## I2 Sn2 Te1 in R-3m, #166
HSE06+D3 results
theoretical min. direct gap: 1.13 eV
theoretical band-gap energy (incl. SOC): 0.94 eV
crystallographic density Dx: 5.80 g/cm3
formation energy with respect to competing phases: 21 meV per atom